Relaxed structures from a DFT study of randomly placed Zn atoms on Al sites in CuAl2 (I4/mcm); 6.2 per 100 lattice sites, or 9% of the Al sites

They can include metastable forms, forms that only their symmetry keeps from distorting, and reference structures, such as a clean host or a free molecule. Many lattices were held, and may come from another functional. Learned potentials proposed many of the starting structures, and made any amorphous part.

A periodic cell (127 Al, 70 Cu and 13 Zn atoms), relaxed in PBEsol with the lattice free:
210
Lattice="-12.0151 -5.962 4.7107 -6.0578 11.9812 -4.7647 -3.048 -9.0277 -11.9921" pbc="T T T"
Cu -9.092 2.979 -15.562
Al -8.164 -0.961 -14.366
Zn -10.068 0.936 -14.377
Cu -9.089 -3.031 -13.188
Cu -12.112 -0.043 -13.193
Cu -9.082 2.983 -13.169
Al -4.013 -6.974 -12
Al -14.14 -5.061 -12
Al -8.134 -5.086 -12
Al -17.157 -3.961 -12.025
Al -11.144 -3.981 -11.998
Al -5.105 -3.968 -11.985
Al -19.068 -2.053 -12.039
Al -13.057 -2.076 -12.002
Al -7.03 -2.068 -11.987
Al -16.062 -0.967 -12.025
Al -10.045 -0.976 -12
Al -14.143 0.926 -12
Al -8.136 0.933 -11.975
Al -11.127 2.007 -12.001
Cu -9.048 -9.027 -10.832
Cu -18.105 -6.008 -10.841
Cu -12.083 -6.026 -10.829
Cu -6.06 -6.017 -10.804
Cu -15.113 -3.007 -10.823
Cu -9.083 -3.023 -10.801
Cu -12.084 -0.03 -10.796
Cu -6.081 -0.017 -10.776
Cu -9.09 2.979 -10.775
Al -13.02 -9.949 -9.668
Al -19.063 -3.943 -9.653
Al -10.013 -11.054 -9.649
Al -6.994 -9.974 -9.629
Al -11.093 -8.054 -9.649
Al -5.083 -8.061 -9.604
Al -17.123 -8.031 -9.627
Al -14.125 -6.958 -9.635
Al -8.1 -6.973 -9.623
Al -16.052 -5.053 -9.628
Al -10.025 -5.075 -9.629
Al -4.002 -5.065 -9.598
Zn -13.053 -3.98 -9.632
Al -7.014 -3.957 -9.613
Al -11.144 -2.09 -9.598
Al -5.091 -2.056 -9.602
Al -17.145 -2.049 -9.63
Al -14.144 -0.97 -9.613
Al -8.121 -0.97 -9.592
Al -16.05 0.937 -9.624
Al -10.041 0.941 -9.576
Al -13.033 2.026 -9.599
Al -7.028 2.031 -9.582
Al -11.131 3.936 -9.571
Al -8.125 5.031 -9.568
Cu -12.062 -11.993 -8.465
Cu -15.062 -9.014 -8.464
Cu -18.117 -5.982 -8.454
Cu -9.04 -9.012 -8.439
Cu -12.063 -6.019 -8.44
Cu -6.049 -6.005 -8.411
Cu -15.098 -3.008 -8.431
Cu -9.068 -3.017 -8.412
Cu -18.101 0.002 -8.439
Cu -12.086 -0.031 -8.408
Cu -6.058 -0.013 -8.386
Cu -15.084 2.966 -8.414
Cu -9.068 2.991 -8.381
Cu -6.065 5.984 -8.36
Al -14.106 -11.044 -7.266
Al -11.09 -9.95 -7.25
Al -13.014 -8.056 -7.26
Zn -16.043 -6.95 -7.271
Al -19.051 -2.037 -7.252
Al -6.983 -8.06 -7.228
Al -10.007 -6.964 -7.245
Al -3.989 -6.958 -7.215
Al -14.124 -5.058 -7.241
Al -8.097 -5.057 -7.22
Al -2.071 -5.059 -7.191
Al -11.122 -3.969 -7.226
Al -17.141 -3.947 -7.246
Al -5.096 -3.95 -7.202
Al -13.04 -2.069 -7.224
Al -7.02 -2.048 -7.192
Al -16.043 -0.952 -7.24
Al -10.013 -0.96 -7.209
Al -3.983 -0.954 -7.207
Al -14.115 0.939 -7.207
Al -8.094 0.948 -7.169
Al -17.131 2.041 -7.229
Zn -11.111 2.027 -7.194
Al -5.104 2.037 -7.175
Al -7.024 3.94 -7.173
Zn -13.043 3.967 -7.198
Al -10.04 5.029 -7.176
Al -8.115 6.936 -7.168
Cu -12.048 -11.991 -6.071
Cu -15.056 -8.997 -6.075
Cu -12.053 -6.022 -6.053
Cu -9.029 -9.003 -6.042
Cu -6.035 -6.004 -6.018
Cu -15.09 -2.987 -6.042
Cu -9.069 -3.018 -6.023
Cu -3.033 -3.004 -6.002
Cu -18.085 0.006 -6.041
Cu -12.063 -0.022 -6.015
Cu -6.012 -0.017 -6.002
Cu -15.072 2.979 -6.018
Cu -9.065 2.997 -5.994
Cu -12.074 6.019 -6.005
Cu -6.055 5.98 -5.969
Cu -9.071 8.99 -5.981
Al -14.096 -12.923 -4.88
Al -13.005 -9.94 -4.878
Al -11.078 -8.054 -4.853
Al -14.102 -6.939 -4.869
Al -16.023 -5.031 -4.867
Zn -13.036 -3.97 -4.859
Al -19.046 2.059 -4.856
Al -8.066 -6.967 -4.82
Al -9.999 -5.07 -4.848
Al -3.981 -5.048 -4.813
Al -7.007 -3.945 -4.823
Al -11.118 -2.08 -4.825
Al -17.126 -2.032 -4.839
Al -5.081 -2.043 -4.794
Zn -8.05 -0.987 -4.804
Al -2.057 -0.961 -4.797
Al -14.112 -0.942 -4.829
Al -9.972 0.929 -4.823
Al -16.028 0.962 -4.83
Al -3.969 0.952 -4.8
Al -13.003 2.049 -4.819
Zn -7.028 2.004 -4.81
Al -17.119 3.946 -4.833
Al -5.127 3.918 -4.776
Zn -11.118 3.953 -4.818
Al -14.107 5.037 -4.832
Al -8.115 5.027 -4.789
Al -10.025 6.939 -4.804
Al -7.019 8.038 -4.774
Cu -15.056 -8.98 -3.682
Cu -12.04 -6.009 -3.663
Cu -15.073 -2.974 -3.653
Cu -6.016 -5.979 -3.627
Cu -9.069 -3.027 -3.638
Cu -3.022 -3.003 -3.608
Cu -12.031 -0.012 -3.632
Cu -5.994 0.011 -3.611
Cu -15.07 3.011 -3.63
Cu -9.056 2.983 -3.61
Cu -3.048 3.012 -3.593
Cu -12.081 6.013 -3.615
Cu -6.053 5.995 -3.584
Cu -9.072 8.977 -3.59
Al -12.994 -8.039 -2.479
Al -9.979 -6.961 -2.463
Al -14.073 -5.005 -2.463
Al -11.106 -3.958 -2.454
Al -9.967 -0.951 -2.451
Al -16.003 -0.903 -2.46
Al -8.074 -5.043 -2.438
Al -5.094 -3.912 -2.426
Al -0.966 -2.05 -2.401
Al -13.009 -2.043 -2.446
Zn -7.011 -2.023 -2.441
Al -3.96 -0.938 -2.419
Zn -14.083 0.977 -2.432
Al -8.048 0.963 -2.417
Al -2.045 0.968 -2.413
Al -11.097 2.044 -2.438
Al -17.12 2.07 -2.44
Al -5.082 2.054 -2.399
Al -7.012 3.948 -2.404
Al -13.018 3.956 -2.433
Al -10.026 5.034 -2.441
Al -16.027 5.061 -2.443
Al -3.985 5.063 -2.392
Al -8.108 6.941 -2.392
Al -14.113 6.962 -2.419
Al -11.115 8.047 -2.409
Cu -12.024 -6.004 -1.273
Cu -15.075 -2.955 -1.267
Cu -9.054 -3.001 -1.252
Cu -12.023 -0.008 -1.247
Cu -5.993 0.004 -1.226
Cu -15.075 3.028 -1.239
Cu -9.061 3.013 -1.223
Cu -3.023 3.009 -1.202
Cu -12.056 6 -1.223
Al -9.978 -5.042 -0.066
Zn -13.02 -3.951 -0.08
Al -6.986 -3.929 -0.062
Al -11.107 -2.06 -0.054
Al -14.099 -0.919 -0.067
Al -8.047 -0.95 -0.068
Al -16.019 0.982 -0.058
Al -13.013 2.056 -0.066
Al -5.058 -2.039 -0.032
Al -2.037 -0.955 0.01
Al -9.975 0.958 -0.045
Al -3.954 0.95 -0.019
Zn -6.992 2.045 -0.031
Al -17.12 3.979 -0.038
Cu -12.018 -5.987 1.12
Cu -9.027 -2.981 1.135
Cu -12.041 0.021 1.139
Al -11.077 -3.925 2.321
Al -12.993 -2.021 2.32
Cu -12.018 -5.965 3.512

A periodic cell (127 Al, 70 Cu and 13 Zn atoms), relaxed in PBEsol with the lattice free:
210
Lattice="-2.9827 -3.0902 -11.9633 -2.9865 -15.0854 2.3026 -14.9446 3.0372 2.4135" pbc="T T T"
Cu -5.953 -6.104 -10.789
Cu -8.949 -3.112 -10.769
Cu -2.994 -3.087 -10.771
Al -6.922 -16.128 -9.658
Al -8 -13.121 -9.619
Al -9.899 -11.199 -9.605
Al -6.922 -10.082 -9.619
Al -11.035 -8.189 -9.59
Al -5.025 -8.155 -9.596
Zn -7.997 -7.092 -9.602
Al -9.867 -5.171 -9.581
Al -3.92 -5.136 -9.578
Al -6.899 -4.053 -9.585
Al -12.857 -4.013 -9.586
Zn -10.986 -2.097 -9.563
Al -5.032 -2.114 -9.565
Al -14.002 -1.01 -9.571
Cu -8.972 -15.168 -8.445
Cu -11.945 -12.146 -8.425
Cu -5.956 -12.115 -8.433
Cu -14.931 -9.074 -8.404
Cu -8.974 -9.132 -8.411
Cu -17.923 -6.089 -8.389
Cu -11.94 -6.088 -8.396
Cu -5.954 -6.089 -8.394
Cu -14.925 -3.065 -8.377
Cu -8.943 -3.097 -8.38
Cu -2.984 -3.071 -8.378
Al -11.021 -16.124 -7.263
Al -5.07 -16.083 -7.264
Al -18.888 -14.184 -7.239
Al -12.906 -14.18 -7.241
Zn -6.94 -14.155 -7.238
Al -15.893 -13.067 -7.249
Al -9.901 -13.097 -7.244
Al -19.984 -11.161 -7.216
Al -8.011 -11.165 -7.222
Al -13.991 -11.136 -7.236
Zn -16.969 -10.089 -7.226
Al -11.017 -10.071 -7.231
Al -5.029 -10.054 -7.234
Al -18.84 -8.157 -7.196
Al -12.896 -8.121 -7.185
Al -6.926 -8.132 -7.221
Al -9.896 -7.053 -7.213
Al -3.915 -7.052 -7.2
Al -15.863 -7.034 -7.195
Al -13.979 -5.112 -7.181
Al -8.005 -5.133 -7.188
Al -16.976 -4.025 -7.193
Al -11.002 -4.018 -7.203
Al -5.028 -4.029 -7.189
Al -12.889 -2.091 -7.175
Al -6.918 -2.105 -7.166
Al -15.887 -1.003 -7.173
Al -9.915 -1.018 -7.198
Cu -8.984 -15.152 -6.057
Cu -14.959 -15.117 -6.056
Cu -17.952 -12.131 -6.037
Cu -11.953 -12.115 -6.04
Cu -5.958 -12.099 -6.044
Cu -14.938 -9.093 -6.018
Cu -8.966 -9.093 -6.023
Cu -17.914 -6.072 -5.999
Cu -11.926 -6.059 -6.004
Cu -5.957 -6.077 -6
Cu -14.942 -3.054 -5.984
Cu -8.96 -3.059 -5.988
Cu -2.984 -3.065 -5.984
Cu -11.952 -0.027 -5.97
Al -6.922 -16.095 -4.882
Al -11.016 -14.169 -4.852
Al -5.047 -14.161 -4.859
Al -14.009 -13.06 -4.858
Al -8.017 -13.077 -4.882
Al -16.995 -14.159 -4.847
Al -15.905 -11.132 -4.846
Al -9.901 -11.142 -4.832
Al -3.923 -11.147 -4.836
Al -18.871 -10.051 -4.841
Al -6.918 -10.051 -4.843
Al -12.9 -10.041 -4.84
Al -16.972 -8.126 -4.816
Al -11.009 -8.111 -4.811
Al -5.025 -8.133 -4.816
Zn -13.975 -7.034 -4.809
Al -7.998 -7.031 -4.821
Al -15.857 -5.113 -4.78
Al -9.885 -5.1 -4.791
Al -3.892 -5.129 -4.792
Al -12.883 -4.006 -4.807
Al -6.917 -4.013 -4.784
Al -16.978 -2.088 -4.769
Al -11.006 -2.076 -4.783
Al -5.034 -2.079 -4.766
Al -13.993 -0.984 -4.781
Al -8.019 -0.996 -4.78
Al -15.886 0.94 -4.759
Cu -8.96 -15.122 -3.669
Cu -11.957 -12.092 -3.652
Cu -5.983 -12.1 -3.655
Cu -17.945 -12.097 -3.647
Cu -14.948 -9.091 -3.63
Cu -8.955 -9.067 -3.633
Cu -2.987 -9.086 -3.633
Cu -17.927 -6.071 -3.612
Cu -5.943 -6.068 -3.612
Cu -11.923 -6.044 -3.612
Cu -2.987 -3.057 -3.6
Cu -14.918 -3.025 -3.597
Cu -8.977 -3.033 -3.598
Cu -11.94 -0.015 -3.581
Al -5.052 -16.085 -2.485
Al -12.893 -14.144 -2.461
Al -6.932 -14.145 -2.462
Al -3.934 -13.058 -2.466
Al -15.9 -13.049 -2.452
Al -9.906 -13.044 -2.474
Al -11.011 -10.02 -2.453
Al -14.011 -11.123 -2.437
Al -8.02 -11.119 -2.445
Al -16.982 -10.044 -2.432
Al -5.03 -10.043 -2.449
Al -12.897 -8.091 -2.445
Al -6.905 -8.107 -2.426
Al -15.877 -7.008 -2.432
Al -9.871 -6.979 -2.426
Al -3.893 -7.001 -2.43
Al -13.981 -5.075 -2.417
Zn -7.985 -5.056 -2.41
Zn -2.018 -5.087 -2.419
Zn -16.957 -4.004 -2.406
Al -11.005 -3.99 -2.414
Al -5.055 -3.975 -2.415
Al -12.886 -2.051 -2.392
Al -0.956 -2.082 -2.404
Zn -6.954 -2.034 -2.395
Al -9.901 -0.976 -2.391
Zn -3.976 -1.008 -2.401
Al -15.846 -0.947 -2.383
Zn -13.971 0.993 -2.373
Cu -8.978 -15.077 -1.281
Cu -17.963 -12.079 -1.259
Cu -11.963 -12.072 -1.261
Cu -5.978 -12.095 -1.261
Cu -8.967 -9.054 -1.243
Cu -2.983 -9.065 -1.245
Cu -14.932 -9.046 -1.243
Cu -5.953 -6.056 -1.223
Cu -11.939 -6.045 -1.223
Cu -14.914 -3.015 -1.21
Cu -8.986 -3.024 -1.203
Cu -3 -3.039 -1.213
Cu -11.936 -0.002 -1.191
Cu -5.989 0.019 -1.191
Al -5.076 -14.172 -0.073
Al -11.014 -14.12 -0.074
Al -14.035 -13.013 -0.078
Al -8.035 -13.033 -0.073
Zn -15.926 -11.096 -0.052
Al -9.918 -11.102 -0.052
Al -3.93 -11.122 -0.057
Al -12.897 -10.004 -0.053
Al -6.92 -10.033 -0.057
Al -0.944 -3.993 -0.051
Al -16.984 -8.092 -0.038
Al -10.997 -8.081 -0.02
Al -5.033 -8.108 -0.036
Al -13.992 -6.991 -0.045
Al -8.027 -7.003 -0.038
Al -2.038 -7 -0.044
Al -15.884 -5.057 -0.031
Al -9.907 -5.075 -0.013
Al -3.936 -5.075 -0.009
Al -12.883 -3.974 -0.022
Al -6.92 -3.993 -0.031
Al -5.035 -2.062 -0.025
Al -11.004 -2.047 0.005
Al -13.992 -0.959 -0.01
Al -8.018 -0.969 -0.014
Al -2.058 -0.975 -0.02
Al -9.905 0.971 0.017
Cu -17.979 -12.071 1.13
Cu -11.969 -12.064 1.13
Cu -5.98 -12.083 1.128
Cu -8.953 -9.07 1.149
Cu -2.979 -9.057 1.145
Cu -14.936 -9.032 1.147
Cu -5.998 -6.055 1.164
Cu -11.969 -6.017 1.17
Cu -14.925 -3.021 1.182
Cu -8.95 -3.018 1.184
Cu -11.949 0.016 1.197
Al -6.925 -14.131 2.31
Al -15.906 -13.029 2.293
Al -9.923 -13.037 2.334
Al -14.019 -11.101 2.321
Al -8.026 -11.115 2.336
Al -16.997 -10.021 2.313
Al -11.014 -9.999 2.333
Zn -9.934 -7.015 2.347
Al -12.901 -8.061 2.376
Al -15.882 -6.989 2.358
Al -13.999 -5.059 2.379
Al -11.01 -3.958 2.365
Al -12.894 -2.032 2.387
Al -14 0.974 2.399
Cu -17.943 -12.065 3.515
Cu -11.97 -12.041 3.518
Cu -14.968 -9.056 3.533

A periodic cell (127 Al, 70 Cu and 13 Zn atoms), relaxed in PBEsol with the lattice free:
210
Lattice="12.0396 -6.0304 -0.0098 -2.9827 -8.9712 11.9636 -2.9731 -8.992 -11.9766" pbc="T T T"
Cu -2.956 -8.976 -10.779
Al 7.034 -14.051 -9.595
Al 4.001 -12.953 -9.598
Al 2.089 -11.058 -9.587
Al -0.923 -9.943 -9.583
Cu 3.059 -15.005 -8.394
Cu 0.03 -11.992 -8.389
Cu 6.049 -12.009 -8.393
Cu -2.97 -8.986 -8.381
Cu 3.031 -9.008 -8.385
Al 7.014 -15.945 -7.193
Al -0.903 -14.044 -7.196
Al 5.101 -14.049 -7.197
Al 2.086 -12.956 -7.195
Al 8.099 -12.965 -7.191
Al -2.036 -11.054 -7.185
Al 3.999 -11.056 -7.194
Al 6.991 -9.96 -7.199
Al 0.983 -9.941 -7.192
Al -0.922 -8.038 -7.176
Cu 6.074 -17.982 -6.002
Cu 3.057 -15.009 -5.997
Cu 0.036 -11.984 -5.994
Cu 6.046 -12.009 -5.992
Cu -2.968 -8.98 -5.984
Cu 3.041 -9.015 -5.988
Cu 0.002 -5.98 -5.98
Al 7.054 -20.042 -4.826
Al 2.14 -17.07 -4.803
Al 8.134 -17.051 -4.807
Al 5.116 -15.96 -4.784
Al -0.893 -15.941 -4.805
Al 1.016 -14.031 -4.791
Al 7.028 -14.041 -4.783
Al 3.987 -12.965 -4.799
Al -2.005 -12.926 -4.809
Al 2.086 -11.052 -4.798
Al 8.069 -11.054 -4.778
Al 5.093 -9.965 -4.796
Al -0.893 -9.904 -4.786
Al 7.001 -8.061 -4.795
Zn 1.017 -8.006 -4.773
Al 3.964 -6.969 -4.786
Al -2.048 -6.921 -4.789
Al -0.955 -3.931 -4.786
Cu 6.117 -18.013 -3.615
Cu -2.93 -14.963 -3.612
Cu 3.056 -15.017 -3.606
Cu 0.04 -11.977 -3.604
Cu 6 -12.016 -3.597
Cu -2.968 -8.97 -3.594
Cu 3.062 -9.032 -3.593
Cu 9.049 -9.006 -3.595
Cu -0.026 -5.965 -3.587
Al 5.156 -20.067 -2.431
Al 2.15 -18.927 -2.42
Al -1.98 -17.018 -2.415
Zn 4.063 -17.047 -2.422
Al 7.028 -15.957 -2.413
Zn -4.97 -15.936 -2.422
Al 1.013 -15.944 -2.413
Al 5.084 -14.065 -2.4
Al -0.891 -14.021 -2.406
Zn 2.049 -12.989 -2.401
Zn 8.039 -12.974 -2.398
Al -3.874 -12.909 -2.408
Al 3.951 -11.085 -2.397
Al 9.957 -11.078 -2.4
Zn -1.977 -10.989 -2.402
Zn 7.019 -10.013 -2.402
Al 1.002 -9.948 -2.396
Al 5.117 -8.1 -2.396
Al 11.08 -8.063 -2.387
Al -0.929 -8.029 -2.398
Zn 2.026 -6.986 -2.412
Al 8.081 -6.974 -2.401
Al 3.943 -5.099 -2.397
Al 0.947 -3.942 -2.394
Cu 3.084 -20.989 -1.223
Cu 0.069 -17.995 -1.219
Cu 6.097 -18.022 -1.225
Cu -2.937 -14.964 -1.218
Cu 3.047 -15.01 -1.212
Cu 9.061 -14.999 -1.211
Cu 0.031 -11.99 -1.207
Cu 5.991 -12.013 -1.2
Cu 3.058 -9.001 -1.208
Cu 9.036 -9.02 -1.2
Cu -0.014 -5.98 -1.199
Cu 6.03 -6.023 -1.203
Cu 3.013 -3.014 -1.203
Al 5.133 -21.948 -0.028
Al 7.046 -20.052 -0.029
Al 1.029 -20.037 -0.023
Al -1.995 -18.921 -0.027
Al 4.028 -18.939 -0.037
Al 8.121 -17.052 -0.018
Al -3.902 -17.007 -0.029
Al 2.108 -17.046 -0.017
Al 5.091 -15.97 -0.037
Al -0.912 -15.946 -0.019
Al 0.995 -14.037 -0.022
Al 7.005 -14.048 -0.026
Al -2.012 -12.926 -0.018
Al 3.942 -12.933 -0.013
Al 8.056 -11.052 -0.005
Zn 2.059 -11.021 -0.003
Al 5.088 -9.959 -0.007
Al -0.923 -9.937 -0.019
Al 7.012 -8.064 0
Al 1.004 -8.03 -0.025
Zn 10.006 -6.975 -0.012
Al -2.055 -6.918 0.002
Al 3.976 -6.946 -0.015
Al 2.055 -5.052 -0.012
Al 8.098 -5.084 -0.011
Al 5.065 -3.972 -0.012
Al -0.958 -3.932 -0.002
Al 0.969 -2.031 -0.001
Cu 3.076 -20.988 1.172
Cu 0.052 -17.987 1.178
Cu 6.063 -17.999 1.17
Cu -2.958 -14.974 1.183
Cu 3.044 -14.998 1.178
Cu 9.058 -15.004 1.178
Cu 0.016 -11.996 1.184
Cu 6.018 -12.022 1.184
Cu 3.049 -8.983 1.185
Cu 9.045 -9.018 1.193
Cu 0.012 -5.99 1.19
Cu 6.035 -6.016 1.189
Cu 3.013 -3.004 1.193
Al 5.12 -20.041 2.373
Al 2.101 -18.941 2.369
Al -1.994 -17.017 2.38
Al 4.012 -17.042 2.373
Al -5.007 -15.909 2.378
Al 0.993 -15.939 2.376
Al 7.008 -15.949 2.372
Al 5.09 -14.061 2.382
Al -0.913 -14.037 2.387
Al 2.067 -12.952 2.376
Al -3.929 -12.927 2.383
Al 8.086 -12.947 2.379
Al 3.986 -11.051 2.379
Al -2.015 -11.023 2.385
Al 10.013 -11.042 2.4
Zn 7.002 -9.975 2.387
Al 0.992 -9.947 2.365
Al 5.109 -8.076 2.384
Al 11.085 -8.057 2.375
Al -0.923 -8.043 2.382
Al 8.095 -6.959 2.382
Al 2.075 -6.949 2.383
Al 3.986 -5.05 2.384
Al 0.95 -3.94 2.391
Cu 6.062 -17.993 3.571
Cu -2.966 -14.972 3.585
Cu 3.037 -14.995 3.575
Cu 9.058 -15.002 3.571
Cu 0.031 -11.986 3.58
Cu 6.031 -12.016 3.58
Cu 3.038 -9.003 3.578
Cu 9.04 -8.987 3.583
Cu 0.028 -6.007 3.581
Al 7.025 -20.034 4.773
Al 2.095 -17.037 4.777
Al 8.108 -17.047 4.772
Al -0.929 -15.939 4.796
Al 5.091 -15.947 4.77
Al 0.989 -14.039 4.786
Al 7.008 -14.047 4.773
Al -2.024 -12.921 4.78
Al 3.982 -12.947 4.776
Al 2.079 -11.043 4.781
Al 8.082 -11.033 4.782
Al 5.089 -9.965 4.781
Al -0.933 -9.935 4.779
Al 7 -8.061 4.785
Al 0.988 -8.049 4.779
Al 3.982 -6.951 4.777
Al -2.034 -6.914 4.778
Zn -0.962 -3.959 4.778
Cu 6.053 -17.99 5.97
Cu 3.038 -14.993 5.974
Cu 9.06 -14.997 5.965
Cu 0.027 -11.985 5.977
Cu 6.034 -12.013 5.972
Cu 3.04 -9.001 5.975
Cu 0.03 -6.005 5.975
Al 7.004 -15.94 7.161
Al -0.936 -14.035 7.186
Al 5.085 -14.048 7.176
Al 2.073 -12.95 7.177
Al 8.096 -12.949 7.162
Al 3.999 -11.056 7.177
Al -2.015 -11.014 7.174
Zn 7.018 -9.963 7.181
Al 0.981 -9.936 7.178
Al -0.934 -8.025 7.186
Cu 3.033 -14.997 8.371
Cu 9.048 -15.01 8.358
Cu 0.028 -11.989 8.372
Cu 6.047 -12.012 8.366
Cu 3.048 -9.003 8.365
Al 7.026 -14.046 9.567
Al 3.994 -12.941 9.564
Al 2.085 -11.046 9.563
Al -0.935 -9.927 9.563
Cu -2.971 -8.968 10.765
